Compound & Space group & Case & Functional & Remark & Result \\
\hline
AlCd$_2$AgTe$_4$ & I-42m & Co$_{Al}$, 1/4 substitution & PBEsol & doubtful: the moment doesn't fit the electron count, so bands are partly filled on this k-mesh & calculated max. energy gap near E$_F$ 0.255 eV \\
GeI2 & R-3m & sheet, 2 layers & r2SCAN+rVV10 & - & ionization energy 6.0 eV \\
Al$_6$GaIn$_3$As$_6$Sb$_4$ & C2 & - & PBEsol & - & volume 27 A^3/atom \\
Ni$_8$PtY$_3$ & Cm & V$_{Y}^{0}$ (next to 12 Ni, 1 Pt and 3 Y), 36 atoms/cell & r2SCAN & - & average outward relaxation of the first-neighbor shell around the defect -0.074 Å; maximum host-atom displacement 0.585 Å \\
FeNbSe$_2$ & P2$_1$/c & freestanding sheet, 2-layer slab & r2SCAN+D3(BJ) & - & cleaving energy 0.4 J/m^2 \\
Hg3STe2 & Imm2 & (100) surface, 4.5 Å film & vdW-DF-cx & - & ionization energy 5.3 eV \\
(010)-oriented Sn$_4$RhLa$_2$ surface & Amm2 & 11.5 Å thick & PBEsol & doubtful: the cell's symmetry or starting geometry may have kept it from a lower structure & N(E) within ~0.2 eV of E$_F$ 0.767 states/eV per atom \\
NiBa$_3$Sb$_2$O$_9$ & P-3m1 & - & PBEsol & - & N(E) within ~0.4 eV of E$_F$ 0.271 states/eV per atom; degree of spin polarisation around E$_F$ -69.00 %; largest single-site spin moment (m$_{max}$) 1.572 μB \\
InPt$_2$Ba & P6$_3$/mmc & Sr$_{Ba}$, 1/8 substitution & r2SCAN+SOC & doubtful & N(E) within ~0.4 eV of E$_F$ 0.384 states/eV per atom \\
In$_4$AsSb$_3$ & P-1 & - & PBEsol & - & lattice parameter along the a axis 4.138 Å; cell parameter along the b axis 7.284 Å; unit-cell parameter c 7.372 Å \\
La2ScTaO7 & Imma & Cd substituting for Sc, 1 in 4 & PBEsol & - & total spin magnetic moment of the cell 1 μB; largest single-site spin moment (m$_{max}$) 0.243 μB \\
(100)-oriented Ni$_2$Pt$_4$CoFe surface & I4/mmm & 3.8 Å thick & EAM (force field) & - & surface energy 2.6 J/m^2 \\